First-principles data

Ag3CuSi2Te6(100) (#1)
functional: r2SCAN+rVV10
surface formation energy: 0.38 J m-2

CaPd5(0001) (#191)
functional: DFT-r2SCAN
surface formation energy: 1.45 J m-2

potassium dithioferrate(10-1) (#15)
functional: DFT-r2SCAN
surface formation energy: 0.42 J m-2

Pb3Bi2Te6 (P3112), (10-10) surface
functional: r2SCAN+rVV10
surface formation energy: 0.38 J m-2

AlC3Ti4(10-12) (#194)
functional: DFT-r2SCAN
surface formation energy: 2.35 J m-2

AlBaF7Mn(10-1) (#15)
functional: r2SCAN+U
surface formation energy: 0.58 J m-2

Ag2Sn2Te3(021) (#14)
functional: r2SCAN+rVV10
surface formation energy: 0.37 J m-2

Mn2SbTe(11-22) (#187)
functional: DFT-r2SCAN
remark: perhaps lowered by a distortion
surface formation energy: 0.58 J m-2

AlOs2Ti(212) (#123)
functional: DFT-r2SCAN
surface formation energy: 3.05 J m-2

C4LaY2(112) (#12)
functional: r2SCAN+rVV10
surface formation energy: 0.92 J m-2

Co3Mn(100) (#225)
functional: DFT-r2SCAN
surface formation energy: 2.46 J m-2

LiPd2Be13B2 (P-6m2), (20-21) surface
functional: DFT-r2SCAN
surface formation energy: 1.90 J m-2